As measured, GdF3 (Pnma) has a formation enthalpy of -1699 kJ/mol (orthorhombic, 298 K). Calculations on orthorhombic gadolinium(III) fluoride with SevenNet-l3i5 (machine-learned potential) yield a formation energy of -4.12 eV/atom.
With HISS, we obtain for a film with its surfaces parallel to the (101) planes of ScAgAs2 (about 11 Å thick (on the ordered crystal's own axes), with Cd for the outermost Ag) a theoretical energy band gap of 0.00 eV.
Calculations on TiCo2Ga3 (Cmcm) with MACE-MPA-0 (machine-learned potential) yield a formation energy of -0.31 eV/atom.
With HSE06, we obtain for the (100) surface of CsAuH3 (I4/mmm) (9.3 Å film) an E_vac − E_VBM of 5.89 eV.
Calculations on an Au-for-Al substitution (Au_Al) in chalcopyrite copper aluminium disulphide (I-42d) (1 in 8) with MACE-MPA-0 (machine-learned potential) yield a substitution energy E_sub of 3.24 eV.
Calculations on a Nb-for-Ge substitution (Nb_Ge) in germanium(IV) selenide (I-42d) (1 in 10) with r2SCAN yield a net spin magnetic moment per cell of 1 Bohr magnetons and a largest on-site spin moment of 0.577 Bohr magnetons.
With r2SCAN, we obtain for a neutral Ta-on-Ru antisite in TaRu3B (Pm-3m) (35-atom cell, from the pure elements) a ΔEf of 1.59 eV.
Calculations on a Ca-for-La substitution (Ca_La) in La2Ni2GeAs (P-6m2) (1 in 8) with PBEsol yield a substitution energy E_sub of 0.74 eV.
Calculations on a Ru-for-Co substitution (Ru_Co) (site 4 of 7) in IrRh6Co7 (P3m1) (4.76% Ru) with r2SCAN yield a DOS within ~0.4 eV of EF of 1.049 states/eV per atom, a spin polarization P close to the Fermi level of -15.84 %, a net spin magnetic moment per cell of 51.98 Bohr magnetons and a largest on-site spin moment of 2.175 Bohr magnetons.
With PBEsol+SOC, we obtain for a film with its surfaces parallel to the (010) planes of Y2CuTe (about 11 Å thick (on the ordered crystal's own axes), with Se for the outermost Te) a DOS within ~0.2 eV of EF of 0.727 states/eV per atom.
With MACE-MPA-0 (machine-learned potential), we obtain for FeCu2Co2Pt4 (Cm) a cell volume per atom of 13.6 Å^3/atom.
With HISS, we obtain for a neutral Mg-site vacancy (V_Mg) (site 1 of 3) in Mg5Ta3N8 (R-3m) (32-atom cell) a DOS within ~0.4 eV of EF of 0.000 states/eV per atom.
Calculations on BeAg2Cl4 (I-42m) with HSE06 yield a theoretical energy band gap of 4.24 eV.
With r2SCAN, we obtain for SrInGeH (P3m1) an elastic stiffness c44 of 32.45 GPa, a ν_VRH of 0.202, a longitudinal sound speed in the polycrystalline material of 4.157 km s⁻¹, a transverse acoustic velocity vT in polycrystalline form of 2.540 km s⁻¹ and a Debye temperature from elastic constants of 298.3 K.
Calculations on magnesium diiodide (P3m1) with optB86b-vdW yield an electron effective mass m* of 0.54 m_e.
Calculations on the (101) surface of Ti2Pd3Ag (P4/mmm) (11.0 Å film) with PBEsol yield a work function Φ of 4.30 eV.
With PBEsol, we obtain for Cu2RuPtZn (C2) a cell volume per atom of 13.0 Å^3/atom.
With PBEsol, we obtain for ScFe12 (I4/mmm) a DOS within ~0.4 eV of EF of 1.309 states/eV per atom, a spin polarization P close to the Fermi level of 13.60 % and a largest on-site spin moment of 2.224 Bohr magnetons.
With LDA, we obtain for neutral antisite Pd on the Cu sublattice (Pd_Cu) (site 3 of 7) in Pd3Cu13 (Amm2) (32-atom cell, Pd-rich) (remark: doubtful: it includes the strain energy of another functional's geometry) a ΔEf of -0.32 eV.
With HSE06, we obtain for the (100) surface of ScCuOS (P4/nmm) (10.8 Å film) (remark: doubtful: the cells may differ in a second way, such as a distortion that only some of them made, so their differences needn't come from the stated change) a CBM depth below vacuum of 2.04 eV.
Calculations on neutral antisite Ta on the Mo sublattice (Ta_Mo) (site 2 of 2) in VMo2TaS8 (P3m1) (36-atom cell) with r²SCAN+D3(BJ) (remark: doubtful) yield a DOS within ~0.4 eV of EF of 0.323 states/eV per atom, a spin polarization P close to the Fermi level of -10.32 % and a net spin magnetic moment per cell of 2.999 Bohr magnetons.
When Al0.2Ga0.8Sb (alloy, F-43m) is measured, the band gap is 0.94 eV (300 K, cast ingot, p-type 8.6e17 to 2.8e18 cm-3, optical). With HISS, we obtain for Ga4AlSb5 (I-4m2) a theoretical Eg^dir of 1.247 eV.
Calculations on a neutral O interstitial in Mg5Zn (P4/mmm) (54-atom cell, Zn-rich) with PBEsol yield a ΔEf of -4.18 eV.
Calculations on InGa4AlN3As3 (P3) with HSE06 yield a theoretical energy band gap of 0.00 eV.